Measurements on unstrained MnZn3 (α) find an ordered moment of 2.5 μB (for Mn, neutron diffraction). PBEsol predicts that MnZn3 (P63/mmc) (+2% uniaxial strain along [1-100]) has an electronic density of states near the Fermi level (within about 0.2 eV) of 0.427 states/eV per atom, a spin polarization around the Fermi energy of -19.70 %, a maximum site-projected spin moment of 3.038 Bohr magnetons, an energy difference ΔE with respect to the unstrained lattice of 1.729 meV per atom and a uniaxial stress (+ tensile, − compressive) of 2.223 GPa.
PBEsol predicts that Sn4Cu3Au (P2/m) (+1% biaxial strain parallel to (001)) has an electronic density of states near the Fermi level (within about 0.2 eV) of 0.328 states/eV per atom and a direction-averaged in-plane stress σ_ip (positive for tension) of 1.004 GPa.
r2SCAN gives Co2Ir (I4/mcm) an electronic density of states near the Fermi level (within about 0.2 eV) of 0.928 states/eV per atom, a spin polarization around the Fermi energy of -35.60 % and a maximum site-projected spin moment of 2.068 Bohr magnetons.
PBE gives V2O5 (Cmmm) (at the lattice parameters of Ta2O5) an electronic density of states near the Fermi level (within about 0.2 eV) of 0.308 states/eV per atom.
LDA predicts that SnInAu2Sb2 (R3m) has an electronic density of states near the Fermi level (within about 0.2 eV) of 0.440 states/eV per atom.
PBE predicts that Ti (Im-3m) has an electronic density of states near the Fermi level (within about 0.2 eV) of 2.315 states/eV per atom and a mean Fermi velocity ⟨v_F⟩ of 2.936 10⁵ m/s.
PBE predicts that MoVN2 (P-6m2) ((0001) biaxial strain, ε_∥ = +2%, ε_⊥ = 0) has an electronic density of states near the Fermi level (within about 0.2 eV) of 0.597 states/eV per atom, an energy difference ΔE with respect to the unstrained lattice of 16.38 meV per atom and a direction-averaged in-plane stress σ_ip (positive for tension) of 13.68 GPa.
PBE gives Al3NiPt (P3m1) (+0.8% uniaxial deformation along [1-100]) an electronic density of states near the Fermi level (within about 0.2 eV) of 0.218 states/eV per atom, an energy difference ΔE with respect to the unstrained lattice of 0.522 meV per atom and a uniaxial stress (+ tensile, − compressive) of 1.394 GPa.